DFT results

| compound | space group | system | theory | remark | result |
|---|---|---|---|---|---|
| Ti<sub>2</sub>PtNiSi<sub>4</sub> | Pm | -1% isotropic strain within the (001) plane | DFT-PBEsol | - | density of states within about 0.2 eV of the Fermi level 0.332 states/eV per atom |
| copper(II) oxide | P4<sub>2</sub>/mmc | under uniaxial strain of +2.4% in the [001] direction | LAK | - | density of states within about 0.2 eV of the Fermi level 0.555 states/eV per atom; mean Fermi velocity 2.955 10⁵ m/s; energy relative to the unstrained cell 4.774 meV/atom; uniaxial stress, positive in tension 5.946 GPa |
| WC-type molybdenum monophosphide | - | at 10 gigapascals | WC | - | density of states within about 0.2 eV of the Fermi level 0.372 states/eV per atom; mean Fermi velocity 6.452 10⁵ m/s |
| GaB3As2Sb2 | P3m1 | at 12 GPa | DFT-PBEsol | - | density of states within about 0.2 eV of the Fermi level 0.089 states/eV per atom |
| Mn<sub>2</sub>SSe | P3m1 | +1.6% isotropic strain within the (10-10) plane | DFT-PBEsol | not the ground state; doubtful | density of states within about 0.2 eV of the Fermi level 0.400 states/eV per atom; spin polarisation near the Fermi level -40.12 % |
| Fe<sub>2</sub>Co<sub>3</sub>Cu<sub>3</sub> | P4mm | +3.6% biaxial strain parallel to (001), zero out-of-plane strain | DFT-PBE | - | density of states within about 0.2 eV of the Fermi level 0.850 states/eV per atom; spin polarisation near the Fermi level -62.13 %; largest spin moment on one atom 2.816 μB; mean in-plane stress, positive in tension 10.16 GPa |
| Ag<sub>2</sub>In | P6<sub>3</sub>/mmc | - | DFT (LDA) | - | density of states within about 0.2 eV of the Fermi level 0.251 states/eV per atom |
| NbMoC<sub>2</sub> | P4/mmm | - | WC | - | density of states within about 0.2 eV of the Fermi level 0.458 states/eV per atom; mean Fermi velocity 6.807 10⁵ m/s |
| Hf<sub>3</sub>ZrC<sub>3</sub>As | Pmmm | - | LDA (VWN) | - | density of states within about 0.2 eV of the Fermi level 0.236 states/eV per atom |
| Ni<sub>4</sub>AlSi | P-6m2 | - | r²SCAN+rVV10 | - | density of states within about 0.2 eV of the Fermi level 0.532 states/eV per atom |
| Heusler MnNi<sub>2</sub>Sn | - | - | DFT-PBEsol | - | density of states within about 0.2 eV of the Fermi level 0.660 states/eV per atom; mean Fermi velocity 4.401 10⁵ m/s; spin polarisation near the Fermi level -27.68 %; shear modulus (Hill average) 40.00 GPa; Young's modulus (Hill average) 110.9 GPa; elastic constant C11 175.5 GPa |
| Sn<sub>2</sub>GeC | P-4m2 | -2% isotropic strain within the (001) plane | DFT-r2SCAN | - | density of states within about 0.2 eV of the Fermi level 0.132 states/eV per atom; energy relative to the unstrained cell 8.130 meV/atom; mean in-plane stress, positive in tension -2.797 GPa |